Task: estimate the hybrid DFT (HSE06) result for monoclinic Bi2Si2O7 (C2/m).
Answer: calculated minimum vertical gap between the valence and conduction bands 3.54 eV and calculated E_gap with SO coupling 3.00 eV

Q: What does r2SCAN+rVV10 give for a (001) slab of monoclinic copper chromium thiophosphate (P21/c)?
A: The valence band maximum below the vacuum level is 6.2 eV.